First-principles data

We ran DD-PBE0 on HSE06 geometries on Nb on Hf's site next to Si on Hf's site in monoclinic HfO2 (P21/c) (charge 0, spin 1/2, about C1 symmetry, nucleus: Nb with 7 O at 2.01 to 2.27 Å, part of the defect and with the most spin) and found that its net spin within the atom's Voronoi cell is 0.761 electrons.

When an Al vacancy near the interface of Si3N4 deposited on the polar faces of Al0.25Ga0.75N (3.2 Å deep in Al0.25Ga0.75N, measured from interface 1 (metal-polar (0001) face of Al0.25Ga0.75N against Si3N4), 4 N neighbours) is calculated with HSE06 (remark: one site in one model; a broken-symmetry spin state; this method missed its lab check), the vertical charge transition level above the Al0.25Ga0.75N VBM (charge +1 → 0) is 1.37 eV, the Franck-Condon shift in the final state of the +1 → 0 charge transition is 0.47 eV, the vertical charge transition level above the Al0.25Ga0.75N VBM (charge 0 → +1) is 0.38 eV, the Franck-Condon shift in the final state of the 0 → +1 charge transition is 0.52 eV and the 1D configuration coordinate offset ΔQ, charge states +1/0 is 2.0 amu^½ Å.

We ran LC-ωPBE-D3(BJ)/SMD//B3LYP-D4 on the wet-etch reaction in which aqueous F⁻ breaks the Si-Si bond of silicon modeled as a Si(OH)3-Si(SiH3)3 cluster (3 extra explicit H2O, [etchant] = 1 M, associative pathway) (remark: this method missed its lab check; the change with temperature is unreliable) and found that its base-10 logarithm of the per-bond Eyring rate in s⁻¹ at 80 °C and an etchant concentration of 1 mol L⁻¹ is 3.4.

When the band of the wag of SiH2 bonded to C and Si (mixed with the Si-C stretch of CH3 bonded to Si; rock of CH3 bonded to Si; one mode per cell) at the reacting site after the step SiH3CH3(g) → SiH2CH3* + H* (at the two atoms of one dimer (bare Si and bare Si)) on clean Si0.5Ge0.5(001)-2×1 (cell area 2.5 nm²) is calculated with r2SCAN+rVV10 (remark: not checked against measurements; the product may have lower forms), the IR intensity per cell from the dynamic dipole normal to the surface is 6.6 km/mol.

When the Al(CH3)2Cl* → Al(CH3)Cl* + CH3* step on a mixed Al/Ni-terminated NiAl(110) slab carrying 2.4 co-adsorbed acac per nm² (1.64 nm² cell, acac: acetylacetonate) is calculated with optB88-vdW//rev-vdW-DF2 (remark: the same calculation in rev-vdW-DF2 missed its lab check on clean surfaces' barriers; the saddle has no imaginary mode on a rigid slab; the clean surface's cell may differ in width), the change in transition-state energy from the clean surface, with both energies relative to the gas is 0.23 eV.

We ran HSE06 ΔSCF on r2SCAN geometries on a Ga atom (neighbours O at 1.81, 1.83, 1.86 and 1.91 Å; nearest metal Zn at 2.88 Å) in amorphous phase of In-Ga-Zn-O with 1:3:6 cation stoichiometry (no defects, quench #5) (remark: not checked against measurements; a learned potential made the glass) and found that its Ga 2p core-level binding energy shift relative to the Ga average in the defect-free film is 0.19 eV.

We ran rev-vdW-DF2 on NH2NH(ads) on Rh(211) precovered with cyclopentadienyl (Cp) groups at 1.7 per nm² (surface cell area 1.78 nm²) (remark: the search may have missed a lower arrangement of the layer) and found that its q_ads (Bader) is -0.19 e, its ΔΦ (after minus before adsorption) is -0.15 eV and its wavenumber of the stiffest harmonic adsorbate mode is 3356 1/cm.

When the Ta_{Si} defect in zircon-type HfSiO4 (under the most favourable growth conditions for the dopant, Δμ_Ta = -0.46 eV and Δμ_Si = -1.02 eV relative to the elemental phases) is calculated with r2SCAN with HSE06 band edges (remark: not converged with the cell's size; not checked against measurements), the E_form at the VBM (q = +1) is -2.10 eV, the E_form at the VBM (q = 0) is 3.10 eV, the E_form at the VBM (q = -1) is 9.40 eV, the E_form at the VBM (q = -2) is 15.63 eV, the E_form at the VBM (q = -3) is 21.95 eV and the defect formation enthalpy with the Fermi energy at midgap is 1.53 eV.

When the ligand transfer F* + SiCl(CH3)3 → Cl* + SiF(CH3)3, which hands Cl to a top Al atom (originally bonded to 2 O and 2 F) on a-Al2O3 with 7.2 F/nm² (1.11 nm² surface cell) is calculated with HSE06-D3(BJ)//r2SCAN+rVV10 (remark: not checked against measurements; one patch of a glass that a learned potential made; the surface is metastable, as it has a lower form), the energy of the most stable bound configuration located relative to reactants at infinite separation is -1.45 eV and the ΔE_reaction, most strongly bound state found to noninteracting products is 1.28 eV.

We ran r2SCAN on a nearest-neighbor Si_{Y}–F_{O} pair in cubic Y2O3 (Ia-3, No. 206) (lowest-energy configuration for each charge state) (remark: the supercell may bias an open shell's anisotropy; not checked against measurements) and found that its lowest eigenvalue of the elastic dipole tensor in charge state -1, with the Fermi level at the VBM (positive for lattice expansion) is -0.7 eV, its elastic dipole P_mid (intermediate eigenvalue, positive for outward expansion of the crystal), charge -1, EF = VBM is 6.3 eV and its highest elastic dipole principal value for the defect with charge -1, Fermi level at the top of the valence band (expansion positive) is 10.6 eV.

When the reaction HfHNF* → HfHN* + F* on Hf/N-terminated HfN(100) is calculated with optB88-vdW//rev-vdW-DF2 (remark: this method puts whole depositions too far uphill), the ΔE_rxn (species adsorbed separately) is 0.47 eV.

When the N_{i} defect in TiC (Fm-3m, No. 225) (ground-state site, N source: NH3, by-product: H2) is calculated with PBEsol on rescaled r2SCAN geometries (remark: not checked against measurements; the lowest interstitial has a host atom off its site, which may take a high barrier to reach; in the undisturbed crystal it would dissolve less, bind to vacancies much more strongly and perhaps move faster), the heat of solution without zero-point correction is 1.92 eV and the impurity solution energy after r2SCAN zero-point correction is 1.51 eV.

When Zr_Ti substitutional defect in amorphous Ru50Ti50 (mean across local environments, one per site) is calculated with r2SCAN (remark: not checked against measurements; a learned potential made the glass; some hops don't start from their lowest state; only 1 site gave a value; sites were chosen for an easy hop of the host's atom), the E_bind to an adjacent Ti vacancy (> 0 for attraction) is 0.01 eV and the hopping barrier to a neighbouring vacant Ti site is 0.34 eV.

We ran TASK on Ge_Ga + H near the interface of amorphous HfO2 on amorphous InGaZnO4 (2.9 Å deep in a-InGaZnO4, measured from interface 1) (remark: one site in one model; the glass itself may hold the carrier; includes a wider rearrangement of the stack; the same calculation in HSE06 missed its lab check) and found that its (+2/0) charge transition level above the VBM of amorphous InGaZnO4 is 2.25 eV.

When the reaction 2 Mo2N(s) + N2H4(g) → 4 MoN(s) + 2 H2(g) is calculated with RPBE//rev-vdW-DF2 (remark: not checked against measurements), the reaction energy (electronic) is -1.30 eV, the reaction free energy ΔG(T = 200 °C, pi = 1 bar for each gas) is -1.98 eV, the reaction free energy ΔG(T = 300 °C, pi = 1 bar for each gas) is -2.02 eV and the reaction free energy ΔG(T = 400 °C, pi = 1 bar for each gas) is -2.07 eV.

When an O atom (bonded to 3 In; 3.34 Å from the defect) at an O vacancy holding two H (charge 0; as two H on metals; the missing O was bonded to 2 In and 2 Zn; nearest metals In at 2.1 Å, Zn at 2.2 Å, Zn at 2.4 Å, In at 2.8 Å and Zn at 3.0 Å) in amorphous In-Zn oxide (In:Zn = 1:2) is calculated with HSE06 on r2SCAN geometries (remark: such values missed their lab check; a learned potential made the glass; includes a lasting rearrangement of the glass), the ¹⁷O quadrupole coupling C_Q (eQV_zz/h) is 5.43 MHz.

We ran HSE06-D3(BJ)//r2SCAN+rVV10 on the reaction CH3* + H* → CH4(g) (recombinative desorption) at two top atoms that face each other across a trough (In-CH3 and P-H) on otherwise clean (110)-oriented InP surface (1.47 nm² surface cell) (remark: r2SCAN+rVV10 missed its lab check on barriers) and found that its activation barrier is 1.14 eV and its reverse activation energy from the adsorbed products is 1.81 eV.

We ran HSE06 on the oxygen vacancy with an added fluorine atom near the interface of SiO2 deposited on the polar faces of Al0.25Ga0.75N (1.0 Å deep in a-SiO2 beyond interface no. 1 (metal-polar Al0.25Ga0.75N(0001))) (remark: one site in one model) and found that its total spin magnetization in charge state 0 is 1 μ_B, its distance from the F atom to its nearest bonded neighbor, Si, in the 0 charge state is 1.746 angstrom, its intrinsic atomic orbital charge, F atom, q = 0 is -0.47 e and its largest Hirshfeld-projected spin on any one atom, an Ga atom, charge state 0 is 0.43 μ_B.

When SiH4* → SiH3* + H* on the Si-terminated TaSi2(10-12) surface with 7.9 CH3O/nm² preadsorbed (surface cell area 1.53 nm²) is calculated with rev-vdW-DF2 (remark: this method missed its lab check on clean surfaces' barriers; the layer has a lower arrangement that the search missed; the surface itself rearranges; counts from the reactant's rearranged layer; the top may be too high, as its layer is in a higher form than the reactant's; the search may have missed a lower arrangement of the layer; may include a further rebuilding of the surface; it binds differently on the clean surface), the change in transition-state energy from the clean surface, with both energies relative to the gas is 0.82 eV.

When Sn diffusing interstitially in α-quartz GeO2 (path: the lowest for long-range travel along one line, charge +2) is calculated with r2SCAN (remark: not checked against measurements), the activation energy for migration is 0.19 eV, the migration volume (positive if pressure raises the barrier) is -1.0 Å^3, the ∂Em/∂ε_biax in the (001) plane, tensile strain positive is 2 meV/%, the min. dE_m/dε over orientations (uniaxial stress ∥ [100], tensile ε > 0) is -74 meV/% and the largest (most positive) strain coefficient of the migration energy among orientations, under uniaxial tension along [100] is 44 meV/%.

When hexagonal 2H-MoS2 (P63/mmc) with S sites 1.56% occupied by As (5.8×10²⁰ dopants/cm³) (bulk layered structure, periodically repeated neutral impurities, r2SCAN+rVV10 lattice of the pure host, spin-orbit coupling not included) is calculated with HSE06 on r2SCAN+rVV10 geometries (remark: not checked against measurements), the EV − EF is 0.326 eV and the energy difference between the conduction band edge and the Fermi level (Ec − EF) is 1.713 eV.

When gaseous Mo(NHSi(NH2)3)(N(CH3)2)3 is calculated with ωB97M-V//ωB97X-D3(BJ) (remark: a ground state's spin is unsure), the E(triplet) − E(singlet) is 7.3 kJ mol⁻¹.

When a nearest-neighbor Zn_{Ga}–Li_{Ga} pair in hexagonal GaN (total magnetic moment 1 μB for q = -2 and 0 μB for q = -3) is calculated with HISS (remark: the pair isn't bound at some charges; this method missed its lab check), the (2−/3−) triple acceptor level above the valence band is 2.46 eV and the (2−/3−) triple acceptor level below the conduction band is 1.60 eV.

We ran LAK with a full core hole on r2SCAN geometries on an O atom (of a hydroxyl; neighbours Ga at 2.11 Å (which has 6 O), In at 2.18 Å (6 O), In at 2.51 Å (6 O); H at 1.008 Å; 1.01 Å from the defect) at interstitial H (charge +1; as a hydroxyl; nearest metals Ga at 2.5 Å, In at 2.5 Å, In at 2.6 Å, Ga at 2.7 Å and In at 2.8 Å) in amorphous phase of In-Ga-Zn-O with 4:2:3 cation stoichiometry (1 eV smearing, energy calibration from the experimental ZnO peak position) (remark: such values missed their lab check; a learned potential made the glass) and found that its oxygen K-edge photoabsorption onset (defined by σ reaching 0.25 Mb) is 533.08 eV, its center of mass of the O K-edge XAS spectrum between 528 and 548 eV is 539.35 eV and its E_peak of the O K-edge absorption (single peak) is 539.9 eV.

We ran RPBE//r2SCAN+rVV10 on the removal of one surface atom as SiCl4(g) on α-quartz SiO2(0001) with a geminal silanol density of 9.7 nm⁻², after 9.7 nm⁻² of surface OH was swapped for Cl (1.44 nm² surface cell) (remark: not checked against measurements; a rebuilt layer, which a real surface needn't reach; an upper bound) and found that its removal energy at the easiest site found, with any ligands taken from the surface is 0.11 eV.

When an O atom (bonded to 1 Ga and 3 Zn; 2.88 Å from the defect) at an O vacancy holding one H (charge +1; as H on metal; the missing O was bonded to 1 In, 1 Ga and 1 Zn; nearest metals Ga at 1.7 Å, Zn at 1.8 Å, In at 2.3 Å, Zn at 3.4 Å and In at 3.5 Å) in amorphous In-Ga-Zn oxide (In:Ga:Zn = 5:1:3) is calculated with r2SCAN (remark: not checked against measurements; a learned potential made the glass; without the cell's charged background, about 0.2 eV higher per unit of positive charge; with the core hole its sign may differ), the initial-state O 1s binding energy relative to the average for oxygen in the defect-free film is 0.54 eV and the initial-state O 1s core-level binding energy shift relative to the same atom in the defect-free structure is 0.20 eV.

When the surface reaction CH2C_ads → CH2_ads + C_ads at the Al/Co-terminated (110) surface of CoAl is calculated with harmonic transition-state theory on rev-vdW-DF2 (remark: this method missed its lab check on barriers), the base-10 logarithm of the per-site reverse rate constant in s⁻¹ at 300 °C and unit coverages is -0.2.

We ran rev-vdW-DF2 on the loss of one Cl atom from adsorbed NiCl2 to the Ni(111) surface, leaving NiCl* and Cl* (remark: this method puts whole depositions too far uphill) and found that its ΔE_rxn (species adsorbed separately) is 0.14 eV.

When the reaction CH3CHCH* → CH3CCH* + H* on Si/Ti-terminated Ti5Si3(0001) is calculated with harmonic transition-state theory on optB88-vdW//rev-vdW-DF2 (remark: the same calculation in rev-vdW-DF2 missed its lab check on barriers; the program warned about an electronic state; no saddle, as the path falls straight to the products), the log10(kf/s⁻¹) at 200 °C is 12.3, the log10(kf/s⁻¹) at 300 °C is 12.3, the log10(kf/s⁻¹) at 400 °C is 12.3 and the base-10 logarithm of the per-site reverse rate constant in s⁻¹ at 300 °C and unit coverages is -4.7.

We ran HISS on Sb on La's site in hexagonal La2O3 (P-3m1) (net spin 1 μB at charge +1 and 0 μB at charge 0) (remark: one charge is never the lowest (negative U); such values missed their lab check) and found that its vertical emission energy for radiative electron capture at charge state +1 is 2.13 eV and its E_abs for electron photoemission to the conduction band from q = 0 (vertical) is 4.77 eV.

When the reaction Sn(dmae)2* + F* + Hdmae(g) → Sn(dmae)3* + HF(g) (dmae = 2-dimethylaminoethoxide) at a top Sn atom (originally bonded to 5 O and 1 F) on fluorinated rutile SnO2(110) surface with F coverage of 9.3 nm⁻² (1.29 nm² surface cell) is calculated with rev-vdW-DF2//r2SCAN+rVV10 (remark: not checked against measurements; a ligand is more a radical than an anion; a state may be metastable; crowded by its periodic images; its electronic state is in doubt; sensitive to the slab's thickness), the reaction energy of ligand uptake is 0.01 eV.

When the K_{Zr} defect in ZrC (Fm-3m, No. 225) is calculated with PBEsol on r2SCAN geometries (remark: not checked against measurements), the defect formation energy of dissolved K, chemical potentials fixed by bulk K and bulk Zr is 9.61 eV.